{"formula": "F-terminated α-cristobalite SiO2(101) (4.9 F nm⁻²)", "case": "etch step (*O)3SiF + CH3F(g) → (*O)2SiF2 + *OCH3 (CH3F breaking the Si-O back bond), computational cell spanning 1.63 nm² in the surface plane", "xc": "rev-vdW-DF2//r2SCAN+rVV10", "remark": "r2SCAN+rVV10 missed its lab check on barriers", "activation barrier (from the adsorbed state) [eV]": 2.54, "transition-state energy (relative to the separated reactants) [eV]": 2.29, "reverse barrier [eV]": 2.04, "overall barrier (largest rise from any state to a later one) [eV]": 2.54}
{"formula": "β-Si3N4 (0001) surface with NH2 and NH densities of 6.0 and 6.0 nm⁻², respectively", "case": "reaction Hf-N-H* + AlMe3 → Hf-N-AlMe2* + CH4 (next cycle's ligand exchange; following N-H* + HfCl4 → N-HfCl3* + HCl and then N-HfCl3* + NH3 → N-HfCl2(NH2)* + HCl and then N-HfCl2(NH2)* + NH3 → N-HfCl(NH2)2* + HCl and then N-HfCl(NH2)2* + NH3 → N-Hf(NH2)3* + HCl; the grafted Hf is bonded to one N and two NH2 of the surface), cell cross-section 1.50 nm² parallel to the surface", "xc": "RPBE//r2SCAN+rVV10", "remark": "r2SCAN+rVV10 missed its lab check on barriers", "activation barrier (from the adsorbed state) [eV]": 1.28, "transition-state energy (relative to the separated reactants) [eV]": 0.46, "reverse barrier (from the adsorbed products) [eV]": 2.19}
{"formula": "AlN(10-10) surface with one NH2 on every surface Al atom and one H on every surface N atom", "case": "etch step *Al + *NH2 + HF(g) + H2O(g) → *Al-F + H2O(g) + NH3(g) (HF turning NH2 into NH3, with H2O as the proton's relay), computational cell spanning 0.93 nm² in the surface plane", "xc": "RPBE//r2SCAN+rVV10", "remark": "not checked against measurements", "activation barrier (from an intermediate) [eV]": 0.51, "transition-state energy (relative to the separated reactants) [eV]": -0.26, "reverse barrier (from the adsorbed products) [eV]": 0.23}
{"formula": "Si0.5Ge0.5(100) with Si–OH and Ge–H on every dimer, alternating between the two sides of the row", "case": "etch step (*Ge)2(*GeH)Si(OH) + HF(g) + HF(g) → (*Ge)2(*GeH)SiF + HF(g) + H2O(g) (HF replacing OH, with a second HF as the proton's relay), at the Si atom initially bonded to one O (1.66 Å) and three Ge (2.39, 2.39, 2.46 Å), 1.66 Å bond cleaved, 1.22 nm² surface cell", "xc": "HSE06-D3(BJ)//r2SCAN+rVV10 with a CCSD(T) cluster correction", "remark": "r2SCAN+rVV10 missed its lab check on barriers; one random arrangement of the alloy", "activation barrier (from the adsorbed state) [eV]": 1.03, "transition-state energy (relative to the separated reactants) [eV]": 0.02, "reverse barrier (from the adsorbed products) [eV]": 1.18, "overall barrier (largest rise from any state to a later one, desorption included) [eV]": 1.03}
{"formula": "hydroxylated α-Al2O3 substrate, (0001) face, bridging OH site density 15.3 nm⁻²", "case": "reaction O-H* + InMe3 → O-InMe2* + CH4 (first ligand exchange), cell cross-section 1.37 nm² parallel to the surface", "xc": "ωB97M-V//r2SCAN+rVV10", "remark": "r2SCAN+rVV10 missed its lab check on barriers", "activation barrier (from the adsorbed state) [eV]": 1.19, "transition-state energy (relative to the separated reactants) [eV]": -0.10, "reverse barrier (from the adsorbed products) [eV]": 1.63}
{"formula": "(111)-oriented germanium in which every top surface atom carries one H atom", "case": "etch step (*Ge)3GeH + HBr(g) → (*Ge)3GeBr + H2(g) (HBr replacing H), computational cell spanning 1.25 nm² in the surface plane", "xc": "r2SCAN+rVV10", "remark": "this method missed its lab check on barriers", "activation barrier (from the adsorbed state) [eV]": 1.01, "transition-state energy (relative to the separated reactants) [eV]": 0.87, "reverse barrier (from the adsorbed products) [eV]": 1.82, "overall barrier (largest rise from any state to a later one, desorption included) [eV]": 1.01}
{"formula": "(100) silicon with a 2×1 dimer reconstruction and every dimer atom singly Br-terminated", "case": "etch step (*Si)2(*SiBr)SiBr + H2O(g) → (*Si)2SiBr(OH) + *SiHBr (H2O breaking the Si-Si dimer bond), computational cell spanning 1.18 nm² in the surface plane", "xc": "HSE06-D3(BJ)//r2SCAN+rVV10 with a ωB97M-V cluster correction", "remark": "r2SCAN+rVV10 missed its lab check on barriers", "activation barrier (from the adsorbed state) [eV]": 1.81, "transition-state energy (relative to the separated reactants) [eV]": 1.66, "reverse barrier [eV]": 1.60}
{"formula": "bare (110) face of molybdenum", "case": "reaction [CH3O3S]* + MoCl5 → Cl* + [CH3O3S]MoCl4* at a full inhibitor layer of methanesulfonic acid (bound by MeSO3H → CH3SO3* + ½ H2; 5.9 per nm²), cell footprint 1.54 nm²", "xc": "optB88-vdW//r2SCAN+rVV10", "remark": "not checked against measurements; from a constrained structure, not a true saddle; includes a rearrangement of the surface; the adsorbed precursor is ionized, so this holds only at about one per cell; the top may be a constrained point on the way into the layer", "activation barrier (from the adsorbed state) [eV]": 1.30}
{"formula": "amorphous HfO2 surface with an OH density of 6.7 nm⁻²", "case": "reaction O-H* + Ru(EtCp)2 → O-Ru(EtCp)* + EtCpH (Ru(EtCp)2 = bis(ethylcyclopentadienyl)ruthenium) at a full inhibitor layer of 3-hexyne (bound by hexyne + H* → C6H11*; 2.5 per nm²), less one molecule per cell,, cell footprint 1.19 nm²", "xc": "optB88-vdW//r2SCAN+rVV10", "remark": "not checked against measurements; crowded by its periodic images; from a constrained structure, not a true saddle; one patch of a glass that a learned potential made", "activation barrier (from the adsorbed state) [eV]": 2.23}
{"formula": "bare TiN(100)", "case": "reaction [C4H11O3Si]* + Ru(tmm)(CO)3 → [C4H11O3Si]Ru(tmm)(CO)2* + CO (Ru(tmm)(CO)3 = tricarbonyl(trimethylenemethane)ruthenium) at a full inhibitor layer of butyltrihydroxysilane (bound by Si(nBu)(OH)3 → SiC4H11O3* + ½ H2; 5.6 per nm²), 1.78 nm² cell", "xc": "r2SCAN+rVV10", "remark": "not checked against measurements; from a constrained structure, not a true saddle; its electronic state is in doubt", "activation barrier (from the adsorbed state) [eV]": 8.11}
{"formula": "biaxially strained (+3.0%) clean Si(001)-(2×1)", "case": "reaction C (second layer) + Si (top layer) → C (top layer) + Si (second layer) (direct exchange between the top two layers; the two bonded atoms swap places directly, with no adatom or vacancy to help), cell cross-section 2.51 nm² parallel to the surface", "xc": "r2SCAN+rVV10", "remark": "not checked against measurements; a bare dimer is flat rather than buckled in some state; a structure isn't fully relaxed; its electronic state is in doubt; on this stretched face a flat dimer may be lower; the path was followed in a higher electronic state; the surface rearranged as it relaxed", "activation barrier (from an intermediate) [eV]": 1.32, "reverse barrier (from an intermediate) [eV]": 1.95}
{"formula": "OH-covered Cu2O(100) (5.6 bridging OH per nm²), a model for native Cu oxide", "case": "reaction HfCp2Cl2 → Hf(C5H5)2Cl* + Cl* (HfCp2Cl2 = dichlorobis(cyclopentadienyl)hafnium), cell footprint 1.43 nm²", "xc": "r2SCAN+rVV10", "remark": "this method missed its lab check on barriers", "activation barrier (from the adsorbed state) [eV]": 0.28, "transition-state energy (relative to the separated reactants) [eV]": -0.99}